Computed values

Within DFT-r2SCAN, tungsten-hafnium-nickel glass (50 at.% W, 29 at.% Hf and 21 at.% Ni) (remark: a learned potential made the glass) is found to have a material density of 15.54 g/cm^3, an average coordination number Z of 12.6, an avg. bond length of 2.882 Å and an energy of formation ΔE$_f$ of 0.120 eV/atom.